a-InGaZnO4, O atom (bonded to 1 Ga and 2 Zn at 1.84 to 1.97 Å), defect-free, quenched sample 2 | LAK on r2SCAN geometries (remark: such values missed their lab check; a learned potential made the glass) | quadrupole coupling C_Q of ¹⁷O: 5.54 MHz